We ran LDA on (Ba, Ta) co-doped monoclinic HfO₂ (P21/c) with 6.25% Ba and 12.5% Ta on the cation sites (stress-free, one quasi-random Hf26Ta4Ba2O64 cell) (remark: not checked against measurements) and found that its energy relative to the polar orthorhombic Pca2_1 phase is -51.7 meV per formula unit. When ZrO₂ in the tetragonal P42/nmc phase with 3.12% strontium and 3.12% tungsten substitution on the cation sublattice (stress-free, one quasi-random Zr30SrWO64 cell) is calculated with LDA (remark: the same calculation in r2SCAN+rVV10 missed its lab check), the energy relative to the polar orthorhombic Pca2_1 phase is -2.5 meV per formula unit. When antipolar o-HfO₂ (Pbca) with 6.25% of cation sites occupied by Sr and 6.25% by Mo (stress-free, one quasi-random Hf28Sr2Mo2O64 cell) is calculated with HSE06 on r2SCAN+rVV10 geometries (remark: not checked against measurements), the energy relative to the polar orthorhombic Pca2_1 phase is -5.2 meV per formula unit. When (Ga, V) co-doped monoclinic HfO₂ (P21/c) with 9.38% Ga and 9.38% V on the cation sites (stress-free, one quasi-random Hf26Ga3V3O64 cell) is calculated with r2SCAN (remark: not checked against measurements), the energy relative to the polar orthorhombic Pca2_1 phase is -52.2 meV per formula unit. We ran LDA on antipolar orthorhombic (Pbca) Hf0.5Zr0.5O2 with Sc on 3.12% of the cation sites and F on 1.56% of the anion sites (stress-free, one quasi-random Zr16Hf15ScO63F cell) (remark: not checked against measurements) and found that its energy relative to the polar orthorhombic Pca2_1 phase is -14.6 meV per formula unit. We ran HSE06 on r2SCAN+rVV10 geometries on HfO₂ in the tetragonal P42/nmc phase with 3.12% calcium and 6.25% niobium substitution on the cation sublattice (stress-free, one quasi-random Hf29Nb2CaO64 cell) (remark: the same calculation in r2SCAN+rVV10 missed its lab check; the tetragonal cell is distorted, and is tetragonal only on average) and found that its energy relative to the polar orthorhombic Pca2_1 phase is 45.3 meV per formula unit. We ran r2SCAN+rVV10 on antipolar orthorhombic (Pbca) ZrO2 with Y on 6.25% of the cation sites and H on 3.12% of the anion sites (stress-free, one quasi-random Zr30Y2O62H2 cell) (remark: not checked against measurements) and found that its energy relative to the polar orthorhombic Pca2_1 phase is -10.2 meV per formula unit. When antipolar orthorhombic (Pbca) ZrO2 with Zn on 3.12% of the cation sites and Mo on 3.12% of the cation sites (stress-free, one quasi-random Zr30ZnMoO64 cell) is calculated with PBEsol (remark: not checked against measurements), the energy relative to the polar orthorhombic Pca2_1 phase is -10.4 meV per formula unit. When aluminum and tungsten co-doped o-Hf₀.₅Zr₀.₅O₂ (Pbcn), dopant contents 12.5% Al and 6.25% W of cation sites (stress-free, one quasi-random Hf13Zr13Al4W2O64 cell) is calculated with PBEsol (remark: not checked against measurements), the energy relative to the polar orthorhombic Pca2_1 phase is -2.0 meV per formula unit. When the tetragonal (P42/nmc) phase of HfO₂ with cation-site Al on 3.12% of cation sites and anion-site H on 1.56% of anion sites (stress-free, one quasi-random Hf31AlO63H cell) is calculated with LDA (remark: the same calculation in r2SCAN+rVV10 missed its lab check; the tetragonal cell is distorted, and is tetragonal only on average), the energy relative to the polar orthorhombic Pca2_1 phase is 53.2 meV per formula unit. We ran PBEsol on antipolar orthorhombic (Pbca) Hf₀.₇₅Zr₀.₂₅O₂ doped with 6.25 cat.% Ga, charge-compensated by oxygen vacancies on 1.56% of the O sites (stress-free, one quasi-random Hf23Zr7Ga2O63 cell) (remark: not checked against measurements) and found that its energy relative to the polar orthorhombic Pca2_1 phase is -4.7 meV per formula unit. We ran LDA on antipolar o-HfO₂ (Pbca) with 3.12% of cation sites occupied by Al and 3.12% by P (stress-free, one quasi-random Hf30AlPO64 cell) (remark: not checked against measurements; a more distorted form of the stress-free polar phase is lower) and found that its energy relative to the polar orthorhombic Pca2_1 phase is -5.3 meV per formula unit. When tetragonal (P42/nmc) Hf0.75Zr0.25O2 with Mg on 6.25% of the cation sites and compensating vacancies on 3.12% of the O sites (stress-free, one quasi-random Hf23Zr7Mg2O62 cell) is calculated with r2SCAN+rVV10 (remark: this method missed its lab check; the tetragonal cell is distorted, and is tetragonal only on average), the energy relative to the polar orthorhombic Pca2_1 phase is 6.2 meV per formula unit. We ran HSE06 on r2SCAN+rVV10 geometries on (Sc, P) co-doped monoclinic Hf₀.₅Zr₀.₅O₂ (P21/c) with 6.25% Sc and 6.25% P on the cation sites (stress-free, one quasi-random Hf14Zr14Sc2P2O64 cell) (remark: not checked against measurements) and found that its energy relative to the polar orthorhombic Pca2_1 phase is -83.4 meV per formula unit. When ZrO₂ in the tetragonal P42/nmc structure with K replacing 6.25% of the cations, charge-balanced by vacancies on 4.69% of the O sites (stress-free, one quasi-random Zr30K2O61 cell) is calculated with HSE06 on r2SCAN+rVV10 geometries (remark: the same calculation in r2SCAN+rVV10 missed its lab check; a more distorted form of the stress-free polar phase is lower; the tetragonal cell is distorted, and is tetragonal only on average; nearer to cubic than to tetragonal), the energy relative to the polar orthorhombic Pca2_1 phase is -64.4 meV per formula unit. We ran r2SCAN on tetragonal (P42/nmc) Hf0.5Zr0.5O2 with Na on 6.25% of the cation sites and compensating vacancies on 4.69% of the O sites (stress-free, one quasi-random Hf15Zr15Na2O61 cell) (remark: the same calculation in r2SCAN+rVV10 missed its lab check; the tetragonal cell is distorted, and is tetragonal only on average) and found that its energy relative to the polar orthorhombic Pca2_1 phase is -50.7 meV per formula unit. We ran r2SCAN on non-polar orthorhombic (Pbcn) ZrO2 with S on 3.12% of the anion sites (stress-free, Zr32O62S2 cell) (remark: not checked against measurements) and found that its energy relative to the polar orthorhombic Pca2_1 phase is 41.7 meV per formula unit. When the antipolar Pbca polymorph of Hf₀.₅Zr₀.₅O₂ containing 6.25% aluminum in its cation sublattice and 3.12% chlorine in its anion sublattice (stress-free, one quasi-random Hf15Zr15Al2O62Cl2 cell) is calculated with HSE06 on r2SCAN+rVV10 geometries (remark: not checked against measurements), the energy relative to the polar orthorhombic Pca2_1 phase is 18.3 meV per formula unit. When monoclinic (P21/c) ZrO₂ where La and Sc occupy 6.25% and 6.25% of the cation sites and compensating vacancies occupy 3.12% of the O sites (stress-free, one quasi-random Zr28La2Sc2O62 cell) is calculated with PBEsol (remark: not checked against measurements; a more distorted form of the stress-free polar phase is lower), the energy relative to the polar orthorhombic Pca2_1 phase is -32.2 meV per formula unit. We ran PBEsol on monoclinic (P21/c) ZrO2 with S on 6.25% of the anion sites (stress-free, Zr32O60S4 cell) (remark: not checked against measurements) and found that its energy relative to the polar orthorhombic Pca2_1 phase is -68.1 meV per formula unit. We ran HSE06 on r2SCAN+rVV10 geometries on P21/c Hf₀.₂₅Zr₀.₇₅O₂ with 12.5% of the cations replaced by Sc, charge-balanced by O vacancies at 3.12% site concentration (stress-free, one quasi-random Zr21Hf7Sc4O62 cell) (remark: not checked against measurements) and found that its energy relative to the polar orthorhombic Pca2_1 phase is -59.4 meV per formula unit. When monoclinic (P21/c) Hf0.25Zr0.75O2 with Ca on 3.12% of the cation sites and compensating vacancies on 1.56% of the O sites (stress-free, one quasi-random Zr24Hf7CaO63 cell) is calculated with PBEsol (remark: not checked against measurements), the energy relative to the polar orthorhombic Pca2_1 phase is -48.1 meV per formula unit. When (Mg, Mo) co-doped monoclinic HfO₂ (P21/c) with 6.25% Mg and 6.25% Mo on the cation sites (stress-free, one quasi-random Hf28Mg2Mo2O64 cell) is calculated with LDA (remark: not checked against measurements), the energy relative to the polar orthorhombic Pca2_1 phase is -42.4 meV per formula unit. We ran r2SCAN+rVV10 on charge-compensated La-doped Hf₀.₇₅Zr₀.₂₅O₂, space group Pbcn (No. 60), 6.25% cation-site doping, 1.56% of O sites vacant (stress-free, one quasi-random Hf23Zr7La2O63 cell) (remark: not checked against measurements) and found that its energy relative to the polar orthorhombic Pca2_1 phase is 87.0 meV per formula unit. We ran r2SCAN+rVV10 on tetragonal (P42/nmc) HfO2 with Sr on 3.12% of the cation sites, compensating vacancies on 1.56% of the O sites and uncompensated vacancies on 1.56% of the O sites (stress-free, one quasi-random Hf31SrO62 cell) (remark: this method missed its lab check; the tetragonal cell is distorted, and is tetragonal only on average) and found that its energy relative to the polar orthorhombic Pca2_1 phase is 45.2 meV per formula unit. We ran PBEsol on Hf₀.₅Zr₀.₅O₂ in the tetragonal P42/nmc phase with 9.38% scandium and 9.38% vanadium substitution on the cation sublattice (stress-free, one quasi-random Hf13Zr13Sc3V3O64 cell) (remark: the same calculation in r2SCAN+rVV10 missed its lab check) and found that its energy relative to the polar orthorhombic Pca2_1 phase is -13.0 meV per formula unit. When tetragonal HfO₂ in P42/nmc with La at 6.25% of the cation sites, compensating O vacancies at 1.56% and non-compensating O vacancies at 1.56% of the O sites (stress-free, one quasi-random Hf30La2O62 cell) is calculated with r2SCAN (remark: the same calculation in r2SCAN+rVV10 missed its lab check; the tetragonal cell is distorted, and is tetragonal only on average), the energy relative to the polar orthorhombic Pca2_1 phase is 33.1 meV per formula unit. We ran PBEsol on antipolar o-HfO₂ (Pbca) with 6.25% of cation sites occupied by Y and 3.12% by W (stress-free, one quasi-random Hf29Y2WO64 cell) (remark: not checked against measurements) and found that its energy relative to the polar orthorhombic Pca2_1 phase is -16.6 meV per formula unit. When S-doped monoclinic Hf₀.₅Zr₀.₅O₂ (P21/c) with S on 1.56% of anion sites (stress-free, one quasi-random Hf16Zr16O63S cell) is calculated with r2SCAN+rVV10 (remark: not checked against measurements), the energy relative to the polar orthorhombic Pca2_1 phase is -42.3 meV per formula unit. When antipolar orthorhombic (Pbca) HfO2 with Na on 6.25% of the cation sites and compensating vacancies on 4.69% of the O sites (stress-free, one quasi-random Hf30Na2O61 cell) is calculated with r2SCAN (remark: not checked against measurements), the energy relative to the polar orthorhombic Pca2_1 phase is -12.7 meV per formula unit. We ran r2SCAN on antipolar orthorhombic (Pbca) Hf0.5Zr0.5O2 with La on 3.12% of the cation sites and P on 3.12% of the cation sites (stress-free, one quasi-random Hf15Zr15LaPO64 cell) (remark: not checked against measurements) and found that its energy relative to the polar orthorhombic Pca2_1 phase is 9.3 meV per formula unit. We ran HSE06 on r2SCAN+rVV10 geometries on non-polar orthorhombic (Pbcn) ZrO2 with Sc on 3.12% of the cation sites and Cl on 1.56% of the anion sites (stress-free, one quasi-random Zr31ScO63Cl cell) (remark: not checked against measurements) and found that its energy relative to the polar orthorhombic Pca2_1 phase is 39.8 meV per formula unit.